First-principles data

Formula, Space group, Case, lab value, Method, Result
CoNiCu, #107, (100) plane strained biaxially by -2%, -, PET-OMat-S (machine-learned potential), atomic volume 10.9 Å³ per atom
InMnVO6, #102, -, -, PBE+U, net magnetization 0.33 Bohr magnetons per atom
Ni2In-type calcium hydride, -, -, -, revPBE, calculated minimum direct energy gap 2.396 eV
HfNb2Mo3N6, P3m1, -, -, WC, electronic DOS in a window of about ±0.4 eV centered on the Fermi energy 0.391 states/eV per atom
Lu2Sc2Si3, P-6m2, at 8 GPa, -, PBEsol, change in cell volume -9.292 %
Pt3NiGeSi3, #6, (001) plane strained biaxially by -1.6%, -, PBE, longest Pt bond length in the first coordination shell 3.027 Å; out-of-plane strain normal to (001) 1.846 %
Sc2NbSbO8, Cm, -, -, MACE-MPA-0 (machine-learned potential), frequency of the lowest Γ-point optical mode (negative values denote imaginary frequencies) 59.78 cm^-1
27R-silicon carbide, -, (0001) plane strained biaxially by -2.4%, "unstrained SiC (cubic, F-43m): smallest direct gap 6.0 eV (300 K)", GFN1-xTB (tight binding), calculated minimum direct energy gap 3.083 eV
LaAu, #63, at 2 GPa, -, PBE, calculated energy gap 0.00 eV
Ti2NbTa2C5, C2/m, +2.25% biaxial strain in the (100) plane, -, PBE, atomic volume 11.2 Å³ per atom
Al4Sb3P, #215, "-3% biaxial strain parallel to (001), zero out-of-plane strain", -, PBEsol, mean nearest-neighbor separation 2.465 Å; shortest center-to-vertex distance in the Al coordination polyhedron 2.386 Å; longest Al bond length in the first coordination shell 2.599 Å
vacancy-ordered double perovskite cesium tellurium chloride, -, -1% axial strain in the [110] direction, -, HSE06@PBE, calculated minimum direct energy gap 3.615 eV
HfSn3O8, Pm, on the lattice of HfTi3O8, -, PBE, mean nearest-neighbor separation 1.981 Å; average distance from the Sn site to its 5 nearest neighbors 2.029 Å
WMoRu6, #187, -, -, PBEsol, electronic DOS in a window of about ±0.2 eV centered on the Fermi energy 0.984 states/eV per atom; polycrystalline shear modulus in the Voigt-Reuss-Hill approximation 185.1 GPa; Young's modulus (Voigt–Reuss–Hill average) 468.8 GPa; stiffness matrix element C11 565.1 GPa; stiffness matrix element C12 224.0 GPa; stiffness matrix element C13 198.5 GPa
B20 NiSi, P213, -, "NiSi (B31 (MnP type), Pnma): density 5.86 g/cm³", r2SCAN, D_calc 6.476 g/cm^3; mean nearest-neighbor separation 2.334 Å; lattice parameter a 4.465 Å; average distance from the Ni site to its 7 nearest neighbors 2.392 Å
thorium monosilicide, #194, starting from the NiAs-type structure, -, PBEsol, electronic DOS in a window of about ±0.2 eV centered on the Fermi energy 0.881 states/eV per atom; mean magnitude of the group velocity on the Fermi surface 3.731 10⁵ m/s; polycrystalline shear modulus in the Voigt-Reuss-Hill approximation 25.61 GPa; Young's modulus (Voigt–Reuss–Hill average) 69.29 GPa; relative total energy (Pnma phase taken as zero) 406.9 meV/atom; polycrystalline Poisson's ratio ν (Hill average) 0.353